{"compound": "Al5AuZr", "space_group": "P4/mmm", "method": "r2SCAN", "theoretical Eg [eV]": 0.00}
{"compound": "CsNaCdS2", "space_group": "I-4m2", "method": "r²SCANh", "theoretical Eg [eV]": 2.80}
{"compound": "YCr2GeSi", "space_group": "I4mm", "method": "PBEsol", "remark": "not the ground state", "theoretical Eg [eV]": 0.00}
{"compound": "HfCoCuSi2", "space_group": "I-4m2", "method": "HSE06", "theoretical Eg [eV]": 0.00}
{"compound": "GeSi7", "space_group": "P-4m2", "system": "-4.5% strain along the [001] axis, no transverse cell relaxation", "method": "r²SCAN+rVV10", "remark": "doubtful: the gap is so narrow that the bands may be crossed or inverted", "theoretical Eg [eV]": 0.12}
{"compound": "GaRhEu", "space_group": "P4/nmm", "method": "HSE06", "theoretical Eg [eV]": 0.00}
{"compound": "InAuY", "space_group": "P-62m", "method": "HSE06", "theoretical Eg [eV]": 0.00}
{"compound": "ammonium chloride phase III", "method": "HSE06", "theoretical Eg [eV]": 6.54}
{"compound": "Ga3InNP2As", "space_group": "Pmm2", "system": "(001) in-plane biaxial strain of -1.5%", "method": "PBEsol", "theoretical Eg [eV]": 0.00}
{"compound": "PtSnSe", "space_group": "Pca21", "method": "HLE17", "theoretical Eg [eV]": 0.00}
{"compound": "La2SrTe2F4", "space_group": "I4/mmm", "method": "HSE06", "theoretical Eg [eV]": 1.36}
{"compound": "TiMoSi2C4", "space_group": "P3m1", "system": "at 16 GPa", "method": "optB88-vdW", "theoretical Eg [eV]": 0.00}